Computed values

transition-state theory on RPBE//r2SCAN+rVV10 gives the etch step (*O)SiF3 + PF3(g) → *OPF2 + SiF4(g) (PF3 breaking the last Si-O back bond; once the site has reacted with 1 HF) on α-quartz SiO<sub>2</sub>(0001) with a geminal silanol density of 9.7 nm⁻² (computational cell spanning 1.44 nm² in the surface plane) (remark: r2SCAN+rVV10 missed its lab check on barriers; this method's largest rise lies between other states) a log₁₀ of the barrier-crossing rate (s⁻¹ per free site) from the gas phase at 25 °C and 1 Torr of -61.8, a log₁₀ of the barrier-crossing rate (s⁻¹ per free site) from the gas phase at 250 °C and 1 Torr of -35.5 and a log₁₀ of the barrier-crossing rate (s⁻¹ per free site) from the gas phase at 600 °C and 1 Torr of -21.4.

transition-state theory on RPBE//r2SCAN+rVV10 predicts that the reaction Ge-H* + GaMe3 → Ge-Me* + GaHMe2 (ligand's swap with surface hydrogen) on H-covered Ge(100)-(2×1) at 1 ML (one H per dimer atom) (cell cross-section 1.28 nm² parallel to the surface) (remark: not checked against measurements) has a log10 r (r in s⁻¹ per free site), from the gas phase at 1 Torr and 100 °C of -23.4, a log10 r (r in s⁻¹ per free site), from the gas phase at 1 Torr and 200 °C of -18.6, a log10 r (r in s⁻¹ per free site), from the gas phase at 1 Torr and 300 °C of -15.5 and a log10 r (r in s⁻¹ per free site), from the gas phase at 1 Torr and 400 °C of -13.3.